DFT results

[CCSD(T)//ωB97X-D3(BJ)] gaseous CF2BrI, name: bromodifluoroiodomethane (remark: not checked against measurements): vertical electron affinity = 0.35 eV, adiabatic electron affinity EA_ad = 1.47 eV, E(neutral) − E(anion) at the anion's equilibrium geometry = 2.58 eV
[r2SCAN-D4//ωB97X-D3(BJ)] gaseous Mo(CO)2(NO), name: dicarbonyl(nitrosyl)molybdenum (remark: not checked against measurements; lacks the spin-orbit correction): vertical electron affinity = 1.41 eV
[CCSD(T)//ωB97X-D3(BJ)] gaseous GeMe2I, name: iododimethylgermanium (remark: not checked against measurements; probably a little low, as the bonds to iodine come out too short): vertical electron affinity = 1.42 eV, E(neutral) − E(anion) at the anion's equilibrium geometry = 2.82 eV
[PBE0-D3(BJ)//ωB97X-D3(BJ)] gaseous Si(SiH3)2, name: bis(silyl)silicon (remark: not checked against measurements): vertical electron affinity = 1.88 eV, adiabatic electron affinity EA_ad = 2.17 eV, E(neutral) − E(anion) at the anion's equilibrium geometry = 2.32 eV